Computed values

MgGeSb2 [R3m], on the lattice of MgSnSb2 by r2SCAN -> density of states within about 0.2 eV of the Fermi level 0.324 states/eV per atom, mean Fermi velocity 3.218 10⁵ m/s
Ga3PAs2 [Imm2], -0.75% axial strain in the [001] direction by GFN1-xTB (tight binding) -> lowest optical phonon at the zone centre (negative if imaginary) 64.57 cm⁻¹
RuFeCTe, freestanding sheet by PBE -> density of states within about 0.2 eV of the Fermi level 0.805 states/eV per atom, spin polarisation near the Fermi level -23.76 %, largest spin moment on one atom 1.242 μB
ScGe2SbS5, freestanding sheet, biaxially strained in plane by -2% by PBE -> energy relative to the unstrained cell 7.273 meV/atom, mean in-plane stress, positive in tension -3.998 N/m